the reaction Al(N(CH3)2)Cl* → Al(N(CH3)2)* + Cl* on Al/Cu-terminated η2-CuAl(001) (axes b < c < a) by r²SCAN+rVV10//rev-vdW-DF2 (remark: this method puts whole depositions too far uphill) → reaction energy for separately adsorbed reactants and products 0.26 eV